Relaxed structures from a DFT study of one Cl atom on free-standing pristine monolayer 1H-WSe2

They can include metastable forms, forms that only their symmetry keeps from distorting, and reference structures, such as a clean host or a free molecule. Many lattices were held, and may come from another functional. Learned potentials proposed many of the starting structures, and made any amorphous part.

A sheet (1 Cl, 54 Se and 27 W atoms, net moment 1 μB), relaxed in r2SCAN+rVV10:
82
Lattice="14.869 8.5846 0 -14.869 8.5846 0 0 0 17" pbc="T T F"
Se -1.646 0.949 5.619
Se 1.646 0.95 5.62
Se -6.611 3.816 5.621
Se -3.306 3.818 5.615
Se -0.001 3.81 5.626
Se 3.304 3.818 5.615
Se 6.609 3.816 5.622
Se -11.57 6.679 5.627
Se -8.266 6.678 5.624
Se -4.959 6.679 5.623
Se -1.652 6.673 5.624
Se 1.65 6.673 5.623
Se 4.957 6.679 5.622
Se 8.263 6.678 5.625
Se 11.568 6.679 5.626
Se -9.91 9.537 5.615
Se -6.607 9.538 5.623
Se -3.306 9.535 5.622
Se -0.001 9.536 5.621
Se 3.304 9.536 5.621
Se 6.604 9.539 5.621
Se 9.909 9.537 5.614
Se -4.954 12.402 5.624
Se -1.655 12.398 5.616
Se 1.653 12.398 5.615
Se 4.952 12.403 5.625
Se 0 15.268 5.62
W -3.308 1.909 7.27
W 0 1.899 7.294
W 3.307 1.909 7.271
W -8.263 4.77 7.285
W -4.956 4.77 7.282
W -1.652 4.762 7.287
W 1.65 4.763 7.287
W 4.953 4.769 7.283
W 8.261 4.769 7.285
W -13.223 7.635 7.295
W -9.92 7.633 7.288
W -6.612 7.632 7.286
W -3.305 7.628 7.286
W -0.001 7.629 7.284
W 3.304 7.628 7.285
W 6.608 7.634 7.285
W 9.919 7.633 7.286
W 13.222 7.634 7.293
W -8.262 10.49 7.283
W -4.955 10.493 7.286
W -1.655 10.492 7.282
W 1.653 10.493 7.282
W 4.952 10.492 7.285
W 8.259 10.49 7.282
W -3.3 13.357 7.287
W -0.001 13.35 7.272
W 3.298 13.358 7.287
Se -6.609 3.814 8.944
Se -3.306 3.807 8.945
Se 3.304 3.808 8.946
Se 6.606 3.815 8.945
Se -8.265 6.678 8.949
Se -4.959 6.676 8.948
Se -1.653 6.673 8.948
Se 1.651 6.674 8.948
Se 4.957 6.676 8.948
Se 8.262 6.679 8.948
Se -9.92 9.543 8.947
Se -6.61 9.54 8.948
Se -3.303 9.538 8.948
Se 0 9.539 8.944
Se 3.302 9.538 8.948
Se 6.607 9.541 8.947
Se 9.917 9.543 8.945
Se -4.954 12.402 8.949
Se -1.647 12.401 8.944
Se 1.645 12.402 8.945
Se 4.952 12.401 8.947
Se -1.651 0.952 8.956
Se 1.651 0.954 8.957
Se -0.001 3.813 8.957
Se -11.568 6.678 8.957
Se 11.566 6.677 8.957
Se -0.001 15.262 8.957
Cl -0.012 0.03 11.386

A sheet (1 Cl, 54 Se and 27 W atoms, net moment 1 μB), relaxed in r2SCAN+rVV10:
82
Lattice="14.869 8.5846 0 -14.869 8.5846 0 0 0 17" pbc="T T F"
Se -3.31 3.797 5.594
Se -0.001 3.8 5.603
Se 3.308 3.797 5.594
Se -8.261 6.66 5.596
Se -4.956 6.659 5.6
Se -1.655 6.662 5.598
Se 1.653 6.662 5.598
Se 4.955 6.659 5.6
Se 8.259 6.66 5.596
Se -13.214 9.519 5.594
Se -9.913 9.521 5.599
Se -6.609 9.52 5.597
Se -3.305 9.521 5.598
Se -0.001 9.519 5.602
Se 3.303 9.522 5.598
Se 6.607 9.52 5.596
Se 9.912 9.521 5.599
Se 13.212 9.519 5.594
Se -8.259 12.382 5.596
Se -4.957 12.382 5.597
Se -1.652 12.382 5.597
Se 1.651 12.382 5.597
Se 4.955 12.382 5.597
Se 8.258 12.382 5.596
Se -3.307 15.242 5.595
Se -0.001 15.245 5.599
Se 3.305 15.243 5.596
W -0.001 1.875 7.259
W -4.961 4.749 7.261
W 4.959 4.748 7.261
W -1.672 4.758 7.262
W 1.669 4.758 7.262
W -9.913 7.611 7.26
W -6.61 7.613 7.261
W -3.305 7.617 7.263
W -0.001 7.61 7.265
W 3.303 7.617 7.263
W 6.608 7.613 7.26
W 9.912 7.611 7.26
W -11.568 10.476 7.261
W -8.259 10.475 7.26
W -4.958 10.474 7.26
W -1.654 10.476 7.261
W 1.652 10.476 7.261
W 4.956 10.475 7.26
W 8.258 10.476 7.26
W 11.566 10.476 7.261
W -6.609 13.337 7.259
W -3.304 13.336 7.259
W -0.001 13.336 7.26
W 3.303 13.336 7.259
W 6.607 13.337 7.26
W -1.659 16.198 7.259
W 1.656 16.198 7.259
Se -3.315 3.796 8.93
Se -0.001 3.792 8.864
Se 3.313 3.796 8.929
Se -8.261 6.659 8.923
Se -4.959 6.659 8.924
Se -1.657 6.665 8.93
Se 1.655 6.665 8.929
Se 4.957 6.659 8.923
Se 8.26 6.659 8.923
Se -13.216 9.516 8.927
Se -9.912 9.52 8.922
Se -6.609 9.52 8.924
Se -3.306 9.524 8.925
Se -0.001 9.522 8.924
Se 3.305 9.524 8.925
Se 6.608 9.521 8.924
Se 9.911 9.52 8.922
Se 13.213 9.515 8.927
Se -8.257 12.382 8.924
Se -4.957 12.383 8.922
Se -1.653 12.384 8.923
Se 1.651 12.384 8.923
Se 4.955 12.383 8.922
Se 8.256 12.382 8.924
Se -3.307 15.242 8.924
Se -0.001 15.246 8.921
Se 3.305 15.242 8.924
Cl -0.017 3.337 11.406

A sheet (1 Cl, 54 Se and 27 W atoms, net moment 1 μB), relaxed in r2SCAN+rVV10:
82
Lattice="14.869 8.5846 0 -14.869 8.5846 0 0 0 17" pbc="T T F"
Se 1.651 0.953 5.589
Se -6.61 3.815 5.587
Se -3.305 3.815 5.59
Se -0.002 3.821 5.582
Se 3.305 3.821 5.582
Se 6.607 3.815 5.589
Se -8.262 6.677 5.589
Se -4.958 6.676 5.587
Se -1.654 6.679 5.587
Se 1.652 6.677 5.59
Se 4.956 6.679 5.587
Se 8.26 6.676 5.587
Se 11.564 6.677 5.59
Se -9.908 9.537 5.582
Se -6.608 9.538 5.586
Se -3.305 9.538 5.588
Se 0 9.539 5.587
Se 3.303 9.538 5.587
Se 6.607 9.538 5.589
Se 9.909 9.537 5.587
Se 13.21 9.537 5.583
Se -4.958 12.4 5.587
Se -1.655 12.398 5.587
Se 1.651 12.4 5.59
Se 4.957 12.398 5.587
Se -0.005 15.257 5.583
Se 3.307 15.257 5.582
W -0.018 1.917 7.246
W 3.321 1.917 7.246
W -9.916 7.632 7.25
W -6.608 7.631 7.25
W -3.306 7.63 7.25
W -8.259 10.489 7.25
W -4.958 10.493 7.25
W -1.652 10.492 7.25
W 1.651 16.195 7.246
W -4.958 4.769 7.25
W -1.651 4.773 7.25
W 1.651 4.766 7.25
W 4.954 4.773 7.25
W 8.26 4.769 7.25
W -0.002 7.632 7.25
W 3.305 7.632 7.25
W 6.608 7.63 7.251
W 9.91 7.631 7.251
W 13.218 7.632 7.251
W 1.651 10.491 7.25
W 4.955 10.492 7.251
W 8.259 10.493 7.251
W 11.561 10.489 7.251
W -3.306 13.352 7.25
W -0.005 13.353 7.25
W 3.308 13.353 7.25
W 6.607 13.352 7.251
Se 1.652 0.954 8.844
Se -6.609 3.815 8.914
Se -3.305 3.815 8.912
Se -0.003 3.821 8.917
Se 3.306 3.821 8.916
Se 6.607 3.815 8.911
Se -8.262 6.677 8.912
Se -4.958 6.677 8.913
Se -1.654 6.679 8.914
Se 1.651 6.677 8.912
Se 4.956 6.678 8.914
Se 8.259 6.676 8.914
Se 11.564 6.676 8.912
Se -9.907 9.538 8.916
Se -6.607 9.538 8.913
Se -3.306 9.538 8.912
Se -0.001 9.539 8.913
Se 3.303 9.538 8.914
Se 6.607 9.538 8.913
Se 9.909 9.537 8.914
Se 13.21 9.537 8.917
Se -4.958 12.4 8.913
Se -1.655 12.398 8.914
Se 1.651 12.4 8.912
Se 4.957 12.398 8.914
Se -0.005 15.256 8.917
Se 3.308 15.256 8.916
Cl 1.644 0.976 11.418

A sheet (1 Cl, 54 Se and 27 W atoms, net moment 1 μB), relaxed in r2SCAN+rVV10:
82
Lattice="14.869 8.5846 0 -14.869 8.5846 0 0 0 17" pbc="T T F"
Se 12.608 9.188 6.364
Se 1.648 6.897 6.744
Se -9.724 9.425 6.744
Se -0.002 4.065 6.795
Se -11.457 6.621 6.8
Se -8.177 6.611 6.824
Se -4.904 6.632 6.836
Se 4.886 6.645 6.832
Se 8.149 6.613 6.804
Se -1.647 6.799 6.801
Se -13.002 9.413 6.795
Se -6.552 9.492 6.821
Se 6.55 9.499 6.819
Se -3.297 9.574 6.824
Se -0.016 9.645 6.824
Se 3.292 9.612 6.821
Se -8.324 12.357 6.831
Se -5.021 12.37 6.819
Se 4.99 12.389 6.823
Se 8.301 12.361 6.817
Se -1.666 12.455 6.816
Se 1.638 12.469 6.836
Se -3.221 3.733 6.893
Se 3.165 3.736 6.913
Se 9.77 9.47 6.855
Se -3.436 15.173 6.856
Se -0.03 15.376 6.893
Cl -0.794 1.45 8.508
W 1.216 2.61 8.497
W -4.922 4.713 8.494
W 4.89 4.731 8.492
W 8.188 4.729 8.491
W -1.654 4.953 8.496
W 1.592 5.155 8.494
W 9.758 7.542 8.493
W -9.807 7.576 8.493
W -6.551 7.589 8.492
W 6.537 7.589 8.492
W -3.284 7.671 8.493
W 3.28 7.712 8.492
W 13.014 7.708 8.497
W 0.005 7.751 8.493
W -11.261 10.249 8.494
W 11.529 10.279 8.497
W -8.204 10.431 8.492
W -4.955 10.48 8.492
W 4.946 10.501 8.492
W 8.166 10.468 8.493
W -1.668 10.562 8.492
W 1.644 10.564 8.492
W -3.372 13.285 8.493
W 6.66 13.306 8.492
W -0.033 13.412 8.494
W 3.349 13.352 8.493
W 1.81 16.122 8.495
Se -3.222 3.735 10.099
Se 3.167 3.737 10.074
Se -4.905 6.633 10.15
Se 9.766 9.468 10.133
Se 1.64 12.467 10.15
Se -3.439 15.17 10.133
Se -0.03 15.374 10.098
Se 0.001 4.07 10.197
Se -11.454 6.62 10.188
Se -8.176 6.611 10.161
Se 4.886 6.645 10.152
Se 8.147 6.612 10.18
Se -1.647 6.802 10.187
Se 1.649 6.899 10.242
Se -12.996 9.412 10.197
Se -9.722 9.426 10.241
Se -6.551 9.492 10.163
Se 6.548 9.498 10.165
Se -3.298 9.574 10.161
Se -0.016 9.645 10.161
Se 3.292 9.611 10.163
Se -8.324 12.356 10.152
Se -5.023 12.369 10.165
Se 4.99 12.388 10.161
Se 8.299 12.36 10.169
Se -1.667 12.454 10.169
Se 12.597 9.181 10.636

A sheet (1 Cl, 54 Se and 27 W atoms, net moment 1 μB), relaxed in r2SCAN+rVV10:
82
Lattice="14.869 8.5846 0 -14.869 8.5846 0 0 0 17" pbc="T T F"
Se -6.604 3.813 6.712
Se 6.603 3.812 6.71
Se -8.262 6.674 6.732
Se -4.954 6.68 6.692
Se -1.65 6.678 6.733
Se 1.648 6.678 6.731
Se 4.953 6.681 6.691
Se 8.261 6.673 6.732
Se -6.607 9.534 6.691
Se -3.31 9.539 6.692
Se -0.001 9.545 6.711
Se 3.307 9.54 6.691
Se 6.606 9.534 6.691
Se -4.96 12.402 6.732
Se 4.958 12.403 6.732
Se -3.286 3.828 6.766
Se 3.285 3.829 6.764
Se -0.001 3.852 6.766
Se -11.534 6.659 6.765
Se 11.534 6.659 6.77
Se -9.911 9.516 6.763
Se 9.91 9.516 6.766
Se -1.674 12.409 6.765
Se 1.671 12.41 6.765
Se -1.672 0.964 6.991
Se 1.671 0.965 6.989
Se -0.001 15.24 6.991
W -8.242 4.758 8.384
W -4.966 4.801 8.379
W -1.627 4.817 8.449
W 1.625 4.818 8.448
W 4.965 4.801 8.377
W 8.24 4.758 8.384
W -9.885 7.585 8.448
W -6.591 7.635 8.365
W -3.319 7.645 8.366
W 3.316 7.645 8.365
W 6.589 7.635 8.365
W 9.882 7.585 8.449
W -0.001 7.653 8.384
W -8.229 10.484 8.377
W -4.963 10.474 8.365
W -1.676 10.469 8.379
W 1.673 10.469 8.378
W 4.961 10.475 8.365
W 8.227 10.485 8.378
W -3.36 13.351 8.449
W 3.357 13.353 8.448
W -3.429 1.978 8.476
W 3.429 1.979 8.473
W -0.002 13.21 8.475
W 0 2.218 8.621
W -12.948 7.477 8.619
W 12.948 7.476 8.625
Cl 0 0 9.236
Se -6.605 3.813 10.042
Se 6.603 3.812 10.041
Se -4.957 6.7 10.039
Se 4.955 6.699 10.038
Se -6.59 9.527 10.039
Se -3.325 9.528 10.039
Se -0.001 9.544 10.042
Se 3.323 9.528 10.038
Se 6.588 9.527 10.038
Se -3.356 3.917 10.092
Se 3.356 3.917 10.09
Se -8.188 6.655 10.059
Se 8.185 6.653 10.059
Se -1.67 6.752 10.059
Se 1.669 6.752 10.059
Se -9.799 9.532 10.091
Se 9.796 9.532 10.092
Se -5.015 12.347 10.059
Se -1.716 12.303 10.092
Se 1.714 12.305 10.092
Se 5.011 12.348 10.059
Se 2.002 1.158 10.306
Se 0 4.043 10.257
Se -11.369 6.564 10.257
Se 11.365 6.562 10.258
Se 12.863 9.736 10.309
Se -0.005 14.857 10.308
